We ran r2SCAN+rVV10 with HSE06 band edges on NaCl(001) (rock salt type) covered by Mo(110) and found that its n-type Schottky barrier is 2.24 eV.
When MgO(100) (Fm-3m) contacted by NdZn(100) (Pm-3m) is calculated with r2SCAN+rVV10 with HSE06 band edges (remark: this method failed a lab check: a barrier's change between two metals on one substrate; 4f levels left out), the n-type Schottky barrier is 2.87 eV and the p-type Schottky barrier is 3.83 eV.